formula, space group, case, method, remark, result
W2SSe3, -, "sheet, +0.8% uniaxial strain in its plane, at right angles to a shortest lattice vector", r2SCAN meta-GGA, -, "direction-averaged hole mass m_h (harmonic mean) 0.414 m₀; strain energy per atom 0.751 meV atom⁻¹; in-plane uniaxial stress (+ tensile, − compressive) 1.006 N/m"
Ge5Si9, Cm, +3.6% shear strain between [001] and [010], GFN1-xTB (tight binding), doubtful: the gap is so narrow that the bands may be inverted, direction-averaged hole mass m_h (harmonic mean) 0.254 m₀
WMo3S4Se4, Cm, -, DFT-LDA, -, direction-averaged hole mass m_h (harmonic mean) 0.801 m₀
SnCSi2O8, C2, "+3% biaxial strain in the (010) plane, other dimensions held", PBE+D3(BJ), doubtful, direction-averaged hole mass m_h (harmonic mean) 3.499 m₀
Li2PbTiO4, No. 119, at 6 GPa, DFT (PBE), doubtful: the gap is so narrow that the bands may be inverted, direction-averaged hole mass m_h (harmonic mean) 0.665 m₀
ZrTi3O8, P-4m2, at 16 GPa, GLLB-SC, doubtful, direction-averaged hole mass m_h (harmonic mean) 1.981 m₀
HfSSe, -, atomically thin sheet, DFT (PBEsol), -, direction-averaged hole mass m_h (harmonic mean) 0.192 m₀
CaZn2O3, No. 156, -, r2SCAN meta-GGA, -, direction-averaged hole mass m_h (harmonic mean) 1.181 m₀
In3Ga2P5, I-4m2, +2.4% uniaxial strain along [100], LAK, -, direction-averaged hole mass m_h (harmonic mean) 0.257 m₀; strain energy per atom 4.618 meV atom⁻¹; applied uniaxial stress (σ > 0 for tension) 2.582 GPa
InGa4AlN6, No. 156, -2% uniaxial strain along [0001], DFT (PBEsol), -, direction-averaged hole mass m_h (harmonic mean) 0.651 m₀; strain energy per atom 4.919 meV atom⁻¹; applied uniaxial stress (σ > 0 for tension) -6.462 GPa
Hf3SnO8, No. 25, -, r2SCAN meta-GGA, doubtful, direction-averaged hole mass m_h (harmonic mean) 1.454 m₀
Ba3ZrTi2O9, No. 123, -1.2% biaxial strain in the (001) plane, WC, doubtful, direction-averaged hole mass m_h (harmonic mean) 1.158 m₀
Al3GaP4, P-43m, -0.8% biaxial strain in the (111) plane, DFT (PBEsol), -, direction-averaged hole mass m_h (harmonic mean) 0.312 m₀
Sr2ZrTiO6, P4/mmm, -, DFT (PBEsol), doubtful, direction-averaged hole mass m_h (harmonic mean) 1.262 m₀
PbHgTe2, No. 160, +2.4% biaxial strain in the (0001) plane, DFT-LDA, -, direction-averaged hole mass m_h (harmonic mean) 0.433 m₀
pyrochlore La2Zr2O7, -, -, DFT (PBEsol), doubtful, direction-averaged hole mass m_h (harmonic mean) 0.803 m₀
AlGa4As5, R3m, -, DFT (PBE), -, direction-averaged hole mass m_h (harmonic mean) 0.067 m₀
BaPbSn2O6, P4/mmm, -, PBEsol+U, doubtful, direction-averaged hole mass m_h (harmonic mean) 1.504 m₀
Ca2OF2, No. 65, -, TPSS, doubtful, direction-averaged hole mass m_h (harmonic mean) 2.690 m₀
Mg2PCl, No. 187, -, DFT (PBEsol), doubtful, direction-averaged hole mass m_h (harmonic mean) 0.624 m₀
ordered GeS0.5Se0.5, -, "atomically thin sheet, +1.2% biaxial strain in its plane", DFT-LDA, -, direction-averaged hole mass m_h (harmonic mean) 0.376 m₀
Sc3C2Br, P-3m1, -, TASK, doubtful, direction-averaged hole mass m_h (harmonic mean) 0.785 m₀
K2TaNbO6, R3m, -, DFT (PBE), doubtful, direction-averaged hole mass m_h (harmonic mean) 1.687 m₀
BaSrTi2O6, No. 123, -, DFT (PBEsol), doubtful, direction-averaged hole mass m_h (harmonic mean) 1.150 m₀